Simulation summary

an O vacancy with added NH near the interface of amorphous SiO2 on amorphous InGaZnO4, 6.4 Å into the amorphous InGaZnO4 from interface 1
functional: r²SCAN
remark: one site in one model; the glass itself may hold the carrier; the passivant doesn't stay bonded at the defect; a nearby site is lower; a lower state of another sort isn't counted; includes a wider rearrangement of the stack; an unsure charge correction; the same calculation in HSE06 missed its lab check
+6/+3 trap level above the valence band edge of amorphous InGaZnO<sub>4</sub>: 0.52 eV